Calculated properties

- Fe$_5$PdPt$_4$ in P4/mmm: DFT (r2SCAN) softest optical mode frequency at q = 0 (negative if unstable) 42.35 1/cm
- O$_3$Sn$_2$Zn in Pmn2$_1$: rVV10 softest optical mode frequency at q = 0 (negative if unstable) 22.05 1/cm
- AsLaPt in P$\bar{6}$m2: DFT (PBEsol) softest optical mode frequency at q = 0 (negative if unstable) -31.61 1/cm
- CoFe$_5$Ni$_4$ in P4/m: MEAM (force field) (remark: doubtful: it relaxed to a cell whose proportions differ from the given one's by over 8%) softest optical mode frequency at q = 0 (negative if unstable) 145.7 1/cm
- Nb2WMo3 in Cmmm: PET-OMAD-S (machine-learned potential) softest optical mode frequency at q = 0 (negative if unstable) 123.2 1/cm
- BiNbO$_4$ (bismuth niobate) in I4$_1$/a: DFT (PBEsol) softest optical mode frequency at q = 0 (negative if unstable) 70.95 1/cm
- Fr$_2$S$_2$Te in Cmc2$_1$: PET-MAD-S 1.6 (machine-learned potential) softest optical mode frequency at q = 0 (negative if unstable) 17.51 1/cm
- AuCuPd$_2$Sn$_4$ in P$\bar{3}$m1: PET-MAD-S 1.6 (machine-learned potential) softest optical mode frequency at q = 0 (negative if unstable) 53.94 1/cm